Calculated properties

DFT-PBE gives Hf6ZrMoN4 (Imm2, #44) a mean distance from Mo to its 3 nearest neighbours of 2.180 Å.